First-principles data

crystal  space group  theory  result
Hg2MnF6  P-31m  r2SCAN+U  density 7.15 g/cm³; energy above competing phases 74 meV/atom
Ru2CeP2  I4/mmm  DFT-r2SCAN  density 8.31 g/cm³; energy above competing phases -22 meV/atom; cohesive energy 5.78 eV/atom; states at Fermi level 0.61 per eV per atom
TlCuAu4S3  Cc  r2SCAN+rVV10  density 10.06 g/cm³; cohesive energy 3.59 eV/atom
lanthanum diiodide  I4/mmm  DFT-PBE  density 5.24 g/cm³; energy above competing phases -19 meV/atom; cohesive energy 3.72 eV/atom; states at Fermi level 0.41 per eV per atom
VNbCl6  R3  r2SCAN+U+rVV10  density 3.16 g/cm³; energy above competing phases 31 meV/atom
VAgK2S4  I-42m  r2SCAN+rVV10  density 3.29 g/cm³; cohesive energy 3.84 eV/atom
CuCs4O3  Immm  r2SCAN+rVV10  density 5.00 g/cm³; energy above competing phases 139 meV/atom; cohesive energy 3.05 eV/atom
potassium trithiostannate  Cmc21  DFT-r2SCAN  density 2.39 g/cm³; cohesive energy 3.37 eV/atom
LiOH·2H2O  Pm  DFT-PBE  density 1.30 g/cm³; energy above competing phases 47 meV/atom; cohesive energy 3.66 eV/atom
CuCo4Sc  F-43m  DFT-r2SCAN  density 7.51 g/cm³; energy above competing phases 71 meV/atom; cohesive energy 4.55 eV/atom; states at Fermi level 0.74 per eV per atom
TcCoSr2O5  Pnma  r2SCAN+U  density 5.52 g/cm³; energy above competing phases 55 meV/atom
OsRb2O4  I4/mmm  DFT-r2SCAN  density 6.51 g/cm³; energy above competing phases 90 meV/atom; cohesive energy 4.45 eV/atom; states at Fermi level 0.36 per eV per atom
rubidium hexafluorobismuthate  R-3  DFT-r2SCAN  density 5.07 g/cm³; cohesive energy 3.44 eV/atom
Be4CoN  C2/m  DFT-r2SCAN  density 3.86 g/cm³; energy above competing phases 249 meV/atom; cohesive energy 4.51 eV/atom; states at Fermi level 0.08 per eV per atom
MnNiS2  Pmc21  r2SCAN+rVV10  density 3.97 g/cm³; energy above competing phases 86 meV/atom; cohesive energy 4.35 eV/atom
VLaSr2O6  Cmc21  DFT-r2SCAN  density 4.67 g/cm³; energy above competing phases 3 meV/atom; cohesive energy 6.17 eV/atom